DFT results

Q: What does r2SCAN+rVV10//rev-vdW-DF2 give for CH4* on Co(0001) (remark: the same calculation in rev-vdW-DF2 missed its lab check on binding energies)?
A: The harmonic free energy of adsorption at 10 Pa (200 °C) is 0.64 eV, the harmonic free energy of adsorption at 10 Pa (300 °C) is 0.79 eV and the harmonic free energy of adsorption at 10 Pa (400 °C) is 0.93 eV.